sample 1 of the contact of amorphous Ti₀.₅₀Si₀.₅₀ on silicon with Si replaced by Ga at plane 3, site 1 (4 Si neighbours) / a tunnelling model on r²SCAN (VASP, relaxed) / log10 of the specific contact resistance in Ω cm² -8.91
sample 14 of the contact of amorphous Ti₀.₅₀Si₀.₅₀ on silicon with Si replaced by Sb at plane 5, site 1 (4 Si neighbours) / a tunnelling model on r²SCAN (VASP, relaxed, spin orbit: False) / log10 of the specific contact resistance in Ω cm² -9.57
the insertion of CCl(SH) into H3Si-SiH3 / OrbMol (a learned potential, on PBE0 structures) / insertion activation energy ΔE‡ 10.70 kJ/mol / energy change of the reaction -280.55 kJ/mol / singlet–triplet gap of the inserting species 101.99 kJ/mol
chemisorbed oxygen on Fe(110) / the mean of r²SCAN and BEEF-vdW / Ead of O at 1/4 ML coverage -3.41 eV / adsorption energy E_ads of the O added between 1/4 and 1/2 ML -2.25 eV / adsorption energy of oxygen on increasing the coverage from 1/2 to 1 ML -1.33 eV / work function change at 1/4 ML 0.50 eV / ω⊥ of adsorbed O at θ = 1/4 ML 477 cm-1 / energy of interchanging the first and second layers of the O-covered surface 0.00 eV/atom
substitutional Se on Si site 7 (6 Ti and 2 Si neighbors) in the film of the amorphous Ti₀.₅₀Si₀.₅₀/Si contact (sample 8) / r²SCAN (VASP, relaxed) / E_seg (bulk → site) -1.55 eV / electron Schottky barrier shift ΔφBn -0.0518 eV / excess volume introduced by the dopant -1.71 Å3
Ge-site As impurity in the a-Ti₀.₃₃(Si,Ge)0.67 contact layer on Si₀.₅Ge₀.₅ (sample 3, site 5, coordination shell: 3 Ti, 2 Si) / HSE06 with spin–orbit coupling / E_seg (bulk → site) -1.33 eV / electron Schottky barrier shift ΔφBn 0.0245 eV
Al_Si at the a-Ti₀.₅₀Si₀.₅₀/Si contact (sample 11, plane 2, site 1, neighbours: 1 Ti, 4 Si) / a tunnelling model on r²SCAN (VASP, relaxed) / log10 of the specific contact resistance in Ω cm² -8.90
O₂ on V(110) with no preadsorbed species / PET-MAD (a learned potential) / ΔE‡(O₂ dissociation) 0.00 eV / O₂ dissociative chemisorption energy -12.7 eV
B migration along Si²⁺-O-Si⁴⁺ at the Si(001)/SiO₂ interface in charge state +1 (model B, across site 21, Si-O-Si angle 150°) / HSE06 (VASP, on a learned potential's structure) / formation energy relative to the equally charged host, with the atom's chemical potential taken in crystalline Si 1.52 eV / reaction energy of the hop 0.169 eV
In-on-Si substitution with 1 Ni, 1 Ge and 3 Si neighbours at the a-Ni₀.₅₀(Si,Ge)0.50-on-Si₀.₅Ge₀.₅ contact (layer 3, site 3, sample 3) / r²SCAN (VASP, relaxed, spin orbit: False) / E_seg (bulk → site) -0.913 eV / electron Schottky barrier shift ΔφBn 0.150 eV / excess volume introduced by the dopant 10.6 Å3
O hop in model A, entry 12 (Si(001)/SiO₂ interface, path Si(0)-Si(+2)-CH₂ with CH₂ replacing O, r(Si-Si) = 2.33 Å, θ(Si-O-Si) = 138°) / HSE06 (CP2K, on a learned potential's structure) / reaction energy of the hop 1.52 eV / Em 3.23 eV
As hopping along Si⁰-Si²⁺-O at a Si(111)/SiO2 interface, model A (entry 8: Si-Si 2.41 Å, Si-O-Si 130°) / HSE06 / formation energy with respect to the atom in crystalline silicon 1.56 eV / reaction energy of the hop 1.21 eV / Em 1.54 eV
insertion of Al(OH) into the HOH₂Si–SH bond / CCSD(T) at the basis limit / E(separated reactants) − E(complex) 28.49 kJ/mol / insertion activation energy ΔE‡ 77.67 kJ/mol / energy change of the reaction -102.89 kJ/mol
B_Si at the a-Ti₀.₅₀Si₀.₅₀/Si contact (sample 9, plane 2, site 1, neighbours: 2 Ti, 4 Si) / r²SCAN (VASP, relaxed) / E_seg (bulk → site) -1.06 eV / electron Schottky barrier shift ΔφBn 0.0713 eV / excess volume introduced by the dopant -14.0 Å3
Σ11(113) grain boundary in Cu with its roomy atom taken out and its tight atom taken out, in a 2-fold cell / PET-MAD (a learned potential) / E_seg per defect -1.16 eV / excess volume per unit grain boundary area 0.142 angstrom
(10-15) grain boundary in Ru with interstitial S at site 2, substitutional S at the loose site and substitutional C at the tight site / PET-MAD (a learned potential) / E_seg per defect -0.661 eV / γGB 0.714 J m⁻² / excess volume per unit grain boundary area 1.09 angstrom